Simulation summary

potassium thallium germanide (KTlGe) (space group P-6m2, no. 187) / MACE-MPA-0 (machine-learned potential) / volume 34.9 Å³ per atom
InAsO$_4$ (space group I-4, no. 82) / SevenNet-0 (machine-learned potential) / volume 20.1 Å³ per atom
AuGeAs$_2$ (space group C2/m, no. 12), (100) in-plane biaxial strain of +3% / r2SCAN+SOC / volume 21.2 Å³ per atom
CuIn$_5$S$_4$Se$_4$ (space group P-42m, no. 111) / DFT (r2SCAN) / density 4.816 g/cm³ / mean distance to the nearest neighbour 2.484 Å / lattice constant a 5.734 Å / lattice constant c 11.34 Å / mean distance from the Cu site to its 4 nearest neighbours 2.428 Å
palladium platinum arsenide (PdPtAs$_4$) (space group P2$_1$/c, no. 14) / PET-OMAD-S (machine-learned potential) / bulk modulus 130 GPa
HfTaW2C4 (space group Cmmm), on the lattice of HfTaNb2C4 / hybrid DFT (HSE06) / computed band gap 0.00 eV
sodium strontium phosphide (NaSrP) (space group F-43m, no. 216) / RPA@r2SCAN / formation energy -0.95 eV per atom
Cs5H3F2 (space group C2/m), -1.2% biaxial strain in the (001) plane / DFT (PBEsol) / static dielectric constant 9.6
Na$_2$In$_3$Br$_2$Cl$_3$ (space group Cm, no. 8) / DFT (r2SCAN) / mean electronic relative permittivity 4.231 / long-wavelength refractive index (mean over directions) 2.057
ZrTiAg intermetallic (space group P4/nmm, no. 129) / MACE-MPA-0 (machine-learned potential) / bulk modulus 97 GPa
lead cadmium tin selenide (PbCdSnSe$_3$) (space group P3m1, no. 156) / PET-OMAD-S (machine-learned potential) / lowest optical phonon at the zone centre (negative if imaginary) 51.80 cm⁻¹
PtPd$_2$Ga intermetallic (space group Fmmm, no. 69) / DFT (PBEsol) / electron-phonon coupling constant λ 0.471 / electrons' mean free path at 300 K 7.537 nm
AgCdHgGaTe$_4$ (space group I-4, no. 82) / DFT-LDA / bulk modulus 49 GPa
WMo3S8 (space group P-6m2), +1.12% shear strain between [1-100] and [0001] / PET-OMAD-S+D3(BJ) (machine-learned potential) (remark: without LO-TO splitting) / highest zone-center phonon 470 cm⁻¹
HfTiCSb (space group P-6m2, no. 187), cell parameters taken from HfZrCSb / DFT (r2SCAN) / density of states within about 0.2 eV of the Fermi level 0.611 states/eV per atom
Cs$_2$Rb$_2$Li$_2$BiSb (space group Pm, no. 6) / DFT (r2SCAN) (remark: doubtful) / static dielectric constant 11.2
ordered YSe$_{0.5}$S$_{0.5}$ (space group R3m, no. 160) / DFT-LDA (remark: doubtful) / mean Fermi velocity 3.510 10⁵ m/s
Ti$_2$CoAl$_2$ intermetallic (space group I4mm, no. 107) / DFT-LDA / volume 13.8 Å³ per atom
Ag2CdSnSe4 (space group I-42m) / evGW0@r2SCAN / computed smallest direct gap 0.557 eV
In3TiRh4 (space group P4/mmm) / hybrid DFT (HSE06) / bulk modulus 183 GPa
tantalum zirconium vanadium nitride (Ta$_2$ZrVN$_4$) (space group P4mm, no. 99) / hybrid DFT (HSE06) (remark: not the ground state; doubtful: it includes the strain energy of another functional's geometry) / formation energy -1.16 eV per atom
ZnSiN2 (space group R3m) / DFT (PBEsol) (remark: doubtful) / mean electronic relative permittivity 6.144 / mean lattice thermal conductivity at 300 K 54.95 W/(m K) / lattice thermal conductivity across the c axis at 300 K 61.51 W/(m K) / lattice thermal conductivity along the c axis at 300 K 41.82 W/(m K) / mean lattice thermal conductivity at 300 K with a single isotope of each element 63.12 W/(m K) / long-wavelength refractive index (mean over directions) 2.479; vs lab value: ZnSiN2 (Pna21): refractive index 2.179 (film, at 676.4 nm, in the basal plane, TE min guided mode, assumed to be n_x)
Ti4Ru3Ag (space group Pmmm) / r2SCAN+D3(BJ)-ATM+SOC / formation energy -0.53 eV per atom
lanthanum silver silicide (LaAg$_2$Si$_2$) (space group I4/mmm, no. 139) / SevenNet-l3i5 (machine-learned potential) / formation energy -0.47 eV per atom